First-principles data

Crystal; Symmetry; System; Functional; Remark; Result
Fr2ScInBr6; Fm-3m; lead atom occupying an indium lattice site, 1/4 substitution; r2SCAN meta-GGA; -; "total spin moment m_s of the cell 1.002 Bohr magnetons; maximum local spin moment 0.188 Bohr magnetons"
Ba2Cd; I4/mmm; aluminum atom occupying a cadmium lattice site, 1/9 substitution; rev-vdW-DF2; -; near-Fermi-level density of states (DOS, window half-width ≈ 0.4 eV) 0.958 states/eV per atom
ZnGeN2 (zinc germanium nitride); I-42d; (110) facet, 6.4 Å slab; HSEsol; -; E_vac − E_CBM 3.94 eV
Ca2VO3; Immm; -; PBEsol+U; -; maximum local spin moment 2.638 Bohr magnetons
β-molybdenum diboride; R-3m; bromine atom occupying a boron lattice site (site 1 of 2), 1/16 substitution; r2SCAN+SOC; -; substitutional energy 6.09 eV
Y3Sc3RhPb2; P-62m; -; PET-OMAD-S (machine-learned potential); -; bulk modulus K 64 GPa
Y9In3N2; P-3m1; phosphorus atom occupying a nitrogen lattice site, 1/4 substitution; DFT (PBEsol); -; substitutional energy 1.75 eV
GdNbO4; C2/c; Mg substituting for Nb, 1 in 4; DFT (PBEsol); -; "total spin moment m_s of the cell 25 Bohr magnetons; maximum local spin moment 6.820 Bohr magnetons"
GeSi3C3Sn; C2; nitrogen atom occupying a carbon lattice site (site 4 of 4), 1/12 substitution; r2SCAN meta-GGA; -; substitutional energy -0.01 eV
Ti4NbGa3; I4/mcm; -; HSE06 hybrid DFT; doubtful: it includes the strain energy of another functional's geometry; ΔH_f -0.49 eV/atom
Nb2WMo; P4/mmm; -; r2SCAN+rVV10; -; cell volume per atom 16.6 Å³ per atom
Cu3Au-type PtCu3; -; titanium atom occupying a platinum lattice site, 1/8 substitution; SevenNet-0 (machine-learned potential); -; substitutional energy 0.15 eV